First-principles data

| Crystal | Space group | Case | Theory | Remark | Result |
|---|---|---|---|---|---|
| TiAs (titanium arsenide) | P6_3/mmc | at 7.5 GPa | HSE06 | - | density of states within about 0.2 eV of the Fermi level 0.287 states/eV per atom |
| YbHgSn intermetallic | P6_3mc | +2% biaxial strain in the (0001) plane, other dimensions held | HSE06 | doubtful | density of states within about 0.2 eV of the Fermi level 0.125 states/eV per atom |
| Ta3NbRh4In2 intermetallic | Amm2 | +0.8% biaxial strain in the (010) plane | HSE06 | - | density of states within about 0.2 eV of the Fermi level 0.400 states/eV per atom; energy relative to the unstrained cell 1.886 meV/atom; mean in-plane stress, positive in tension 2.221 GPa |
| MgAg6Al intermetallic | P-6m2 | - | r2SCAN+D3(BJ) | - | density of states within about 0.2 eV of the Fermi level 0.321 states/eV per atom |
| Mg2AsCl | P4/mmm | - | WC | - | density of states within about 0.2 eV of the Fermi level 0.108 states/eV per atom |
| PbSi3C3Sn | Pm | - | rSCAN | - | density of states within about 0.2 eV of the Fermi level 0.287 states/eV per atom |
| MgCuZn intermetallic | I4mm | - | HSE06 | doubtful: the k-mesh, or the interpolation on it, may be too coarse | density of states within about 0.2 eV of the Fermi level 0.215 states/eV per atom; mean Fermi velocity 12.35 10⁵ m/s |
| La2Cu2SbP | P-6m2 | - | PBEsol | - | density of states within about 0.2 eV of the Fermi level 0.831 states/eV per atom; shear modulus (Hill average) 52.24 GPa; Young's modulus (Hill average) 131.9 GPa; Drude plasma energy (mean over directions) 3.128 eV; Drude plasma energy (in the basal plane) 3.574 eV; Drude plasma energy (along c) 1.950 eV |